Calculated properties

Ga2InPSb2 (space group Cm); PET-OMAD-S (machine-learned potential); bulk modulus: 52 GPa
MgSc2Pt2 (space group P4/mbm), (100) surface, 14.9 Å film; r²SCAN; surface energy: 1.60 J/m2
LiNiSO4F (space group P-1), Pb substituting for Li, 1 in 4; r²SCAN+rVV10 (remark: doubtful); net spin moment of the cell: 0.355 μB; largest spin moment on one atom: 1.640 μB
BiCuSF2 (space group Cmcm); HSE; volume: 18.4 Å³/atom
AgPdLa2Ge2 (space group P-6m2), (11-20) surface, d_slab = 4.4 Å; HISS; work function: 3.96 eV
Al5AgSe8 (space group P-42m); r²SCAN; computed band gap: 1.79 eV
Ag3CuSb4S8 (space group Pm); PET-MAD-S 1.6 (machine-learned potential); energy of formation: -0.28 eV/atom
CdPb2Te3 (space group Immm), (001) surface, d_slab = 19.9 Å; SCAN+rVV10; ionization energy: 4.59 eV
InAu6Mg (space group P-6m2), neutral interstitial In (In_i), calculated in a cell of 24 atoms; r²SCAN-L; density of states within about 0.4 eV of the Fermi level: 0.257 states/eV per atom
Cs2Se3 (space group Cmc21); HSE06@PBE; computed band gap: 1.60 eV
GeSi13 (space group Imm2), neutral vacant Si site (Va_Si) (site 6 of 7), Ge-rich limit, 70-atom supercell; optB88-vdW (remark: doubtful: it includes the strain energy of another functional's geometry); defect formation energy: 2.97 eV
Ni3GeSe4 (space group I-42m); HSE; density of states within about 0.4 eV of the Fermi level: 0.564 states/eV per atom
Hf6In5Sb (space group Cmmm), (010) surface, 19.8 Å film; mBEEF; work function: 3.96 eV
AgBSe2 (space group P-1); v2-sregTM; hole mass (harmonic mean over directions): 0.690 m_e
InAuMgCa (space group C2/m), (110) surface, d_slab = 8.2 Å; PET-OMAD-S (machine-learned potential); surface energy: 0.92 J/m2
Ti2VO6 (space group Pnnm), (100) surface, 9.3 Å film; CHGNet 0.3.0 (machine-learned potential); surface energy: 0.52 J/m2
PdTiP (space group Pnma), (001) surface, d_slab = 10.9 Å; GGA-PBEsol; mean distance to the nearest neighbour: 2.434 Å; distance between the film's outermost nuclei: 9.436 Å; shortest distance between two atoms: 2.351 Å
PbNa2GeSe4 (space group Cm), neutral vacant Na site (Va_Na), 32-atom cell, chemical potentials of the pure elements; SG4 (remark: doubtful: it includes the strain energy of another functional's geometry); defect formation energy: 2.51 eV
AgCd2GaSe4 (space group Cm), (010) surface, 4.2 Å film; GGA-PBEsol; ionization energy: 5.64 eV
ordered PtS0.5Se1.5, nanosheet; r²SCAN+SOC; electron affinity: 4.41 eV
Ag4Au3 (space group Immm), (010) surface, d_slab = 8.2 Å; GGA-PBEsol; work function: 4.67 eV
MoYN3 (space group Pmc21), (110) surface, d_slab = 12.1 Å; r²SCAN+D3(BJ); surface energy: 1.66 J/m2
Zn4Cr (space group I4/m), (110) surface, d_slab = 4.2 Å; HSE12s; computed band gap: 0.00 eV
PbSnSeTe (space group C2); GGA-PBEsol; energy of formation: -0.38 eV/atom